formula	space group	case	functional	remark	result
(1 0 0) orthorhombic PtAu surface	Cmmm	9.7 Å film	EV93	doubtful	density of states within about 0.2 eV of the Fermi level 0.734 states/eV per atom
(1 1 0) monoclinic Ti₂Ru₃Ni₂Al₃ surface	C2/m	8.0 Å film	SCAN+rVV10	-	density of states within about 0.2 eV of the Fermi level 0.509 states/eV per atom
CrIr₄	-	(110)-oriented slab, about 8 Å thick ({210} on the underlying cubic axes), with Au for the outermost Ir	PBEsol	-	density of states within about 0.2 eV of the Fermi level 1.094 states/eV per atom; spin polarisation near the Fermi level 15.57 %; largest spin moment on one atom 1.791 μB
(1 1 0) tetragonal Co₅CuGa₄ surface	P4/mmm	4.0 Å film	HSE06	-	density of states within about 0.2 eV of the Fermi level 0.149 states/eV per atom; spin polarisation near the Fermi level 54.35 %; largest spin moment on one atom 1.979 μB
Zr4CN3	P-3m1	-	HSE12	-	density of states within about 0.2 eV of the Fermi level 0.202 states/eV per atom
BaSn3	P63/mmc	(0001) surface, 8.1 Å film	r²SCAN	doubtful	density of states within about 0.2 eV of the Fermi level 0.712 states/eV per atom
cubic IrRhZnGa	F-43m	-	rev-vdW-DF2	-	density of states within about 0.2 eV of the Fermi level 0.248 states/eV per atom; mean Fermi velocity 9.018 10⁵ m/s
SrCu₃	-	(11-20)-oriented slab, about 10 Å thick, with Au for the outermost Cu	r²SCAN	doubtful	density of states within about 0.2 eV of the Fermi level 0.396 states/eV per atom
BaYAg2	P4/mmm	(110) surface, 10.6 Å film	LDA	-	density of states within about 0.2 eV of the Fermi level 0.946 states/eV per atom
(11-20) rhombohedral ordered Hf₁.₅Zr₀.₅CN surface	R3m	6.5 Å film	vdW-DF-cx	-	density of states within about 0.2 eV of the Fermi level 0.506 states/eV per atom
trigonal FeCo₄	P-3m1	-	BEEF-vdW	-	density of states within about 0.2 eV of the Fermi level 0.952 states/eV per atom; spin polarisation near the Fermi level -59.94 %; largest spin moment on one atom 2.356 μB
(1 1 0) cubic TaPtCuZn surface	F-43m	17.4 Å film	OFR2	-	density of states within about 0.2 eV of the Fermi level 0.553 states/eV per atom
CrIrNi	-	(010)-oriented slab, about 8 Å thick (on the ordered crystal's own axes), with W for the outermost Cr	LDA	-	density of states within about 0.2 eV of the Fermi level 0.745 states/eV per atom
tetragonal BaMg₂AuSi	I4mm	-	r2SCAN+rVV10	-	density of states within about 0.2 eV of the Fermi level 0.380 states/eV per atom
(1 1 0) tetragonal Fe₆CoPt₂Ni surface	P4mm	7.7 Å film	HSE06	-	density of states within about 0.2 eV of the Fermi level 0.264 states/eV per atom; spin polarisation near the Fermi level -25.00 %; largest spin moment on one atom 3.552 μB
CaLaSi2	Cmcm	(001) surface, 16.4 Å film	r2SCAN+D3(BJ)	-	density of states within about 0.2 eV of the Fermi level 0.470 states/eV per atom
(1 1 0) cubic TiNbVSn surface	F-43m	9.1 Å film	r²SCAN	doubtful	density of states within about 0.2 eV of the Fermi level 0.577 states/eV per atom; spin polarisation near the Fermi level -0.92 %; largest spin moment on one atom 2.412 μB
CaLa2Pt2	P4/mbm	(101) surface, 14.4 Å film	r2SCAN+SOC	-	density of states within about 0.2 eV of the Fermi level 0.829 states/eV per atom
(0 1 0) monoclinic Sr₃In₄Al₂ surface	C2/m	9.7 Å film	PBEsol	-	density of states within about 0.2 eV of the Fermi level 0.697 states/eV per atom
(11-20) rhombohedral Ba₂Pd₆GeAs surface	R-3m	13.3 Å film	r²SCAN	-	density of states within about 0.2 eV of the Fermi level 0.283 states/eV per atom
(0 0 1) tetragonal ScHf₄N₄ surface	I4/m	9.0 Å film	MS-B86bl	-	density of states within about 0.2 eV of the Fermi level 0.405 states/eV per atom
YbAuSb	-	(10-10)-oriented slab, about 8 Å thick, with Ag for the outermost Au	r²SCAN	-	density of states within about 0.2 eV of the Fermi level 0.111 states/eV per atom
rhombohedral LuLaO₂	R-3m	-	r²SCAN	-	density of states within about 0.2 eV of the Fermi level 0.185 states/eV per atom
(1 0 0) tetragonal SrRhZn surface	P4/nmm	6.7 Å film	HSE06	-	density of states within about 0.2 eV of the Fermi level 0.280 states/eV per atom